According to r²SCAN+rVV10, the band of the O-H stretch of hydrogen-bonded OH bonded to Hf (one mode per cell) at the reacting site before the step O-Hf(C5H5)(OH)2* + H2O → O-Hf(OH)3* + CpH (earlier: HfCp(NMe2)3 binds at O-H and loses NMe2 as HNMe2, then H2O replaces the grafted group's NMe2 with OH, releasing HNMe2 (twice)) on α-cristobalite SiO2(101) with 4.9 single silanols per nm² (1.6 nm² cell) has an avg. bond length (stretching bonds) of 0.968 Å, an axial component of the bond's Cartesian interatomic force constant of 46.4 eV/Å² and a H···O hydrogen bond distance of 2.01 Å.